Computed values

BaHf₂O₅ (space group C2/m, monoclinic), (100) surface, top layer O, then BaO and, on the other side, top layer O, then HfO
functional: r2SCAN
surface energy γ̄ (mean of top and bottom surfaces): 1.04 J m-2
offset of occupied surface levels above the VB edge: 0.22 eV
surface LUMO depth below the bulk conduction band minimum: 0.38 eV
average of the principal surface stresses (mean of both faces, tension positive): 1.8 N/m